Calculations on Ti2HfPb3O9 (Pm) with PBEsol (remark: doubtful) yield a ⟨d⟩ from the Hf site to its 6 NNs of 2.080 Å.
With r2SCAN, we obtain for SnHf3O8 (C2/m) a ⟨d⟩ from the Hf site to its 6 NNs of 2.080 Å.
Calculations on W2Hf2SeSTe6 (Pm) with rev-vdW-DF2 yield a ⟨d⟩ from the Hf site to its 6 NNs of 2.810 Å.
With PBE, we obtain for TiHfPb2O6 (P4/mmm) (remark: doubtful) a ⟨d⟩ from the Hf site to its 6 NNs of 2.075 Å.
With PBE, we obtain for Hf3GeO8 (C2/m) a ⟨d⟩ from the Hf site to its 6 NNs of 2.090 Å.
With PBEsol, we obtain for HfFe2PbO6 (R3) (remark: doubtful) a ⟨d⟩ from the Hf site to its 6 NNs of 2.093 Å.
With rev-vdW-DF2, we obtain for Hf2W2S3Te5 (Pm) a ⟨d⟩ from the Hf site to its 6 NNs of 2.767 Å.
With PBE, we obtain for Hf3ZrO8 (P2/m) a ⟨d⟩ from the Hf site to its 6 NNs of 2.106 Å.
With r2SCAN, we obtain for HfO2 (C2/m) a ⟨d⟩ from the Hf site to its 6 NNs of 2.096 Å.
Calculations on HfZnMgSe4 (C2/m) with PBE yield a ⟨d⟩ from the Hf site to its 6 NNs of 2.705 Å.
With r2SCAN, we obtain for Hf2WNbO8 (Cm) a ⟨d⟩ from the Hf site to its 6 NNs of 2.074 Å.
Calculations on NbTa2HfN4 (P2/m) with PBEsol (remark: doubtful) yield a ⟨d⟩ from the Hf site to its 6 NNs of 2.219 Å.